First-principles data

Compound & Space group & Method & Formation energy [eV atom⁻¹] \\
\hline
Nb1 P1 S1 & No. 71 & r²SCAN & -0.96 \\